Simulation summary

crystal & space group & functional & volume per atom [Å³/atom] \\
\hline
PdRb$_2$S$_2$ & Immm & r²SCAN & 26.5 \\
TaVMoRu & F-43m & LDA & 14.4 \\